Computed values

Formula & Symmetry & Theory & Result \\
\hline
ordered Hf₀.₅Zr₁.₅C & P3̄m1 & DFT (r2SCAN) & bulk elastic modulus 124 GPa \\
ScKSe₂ & R3̄m & hybrid DFT (HSE06) & magnetic moment per atom 0.0 μ_B/atom \\
Zn₂PbGeO₆ & R3 & DFT (r2SCAN) & mass density 7.66 g cm⁻³; decomposition energy (negative if stable) 67 meV atom⁻¹; cohesive energy per atom 4.09 eV atom⁻¹ \\
Pa₂Ba₂O₇ (110) surface & Fd3̄m & DFT (r2SCAN) & surface energy σ 1.3 J m⁻² \\